{"compound": "Hg9Ni2K", "space_group": "P6/mmm", "method": "r²SCAN+rVV10", "calculated energy gap [eV]": 0.00}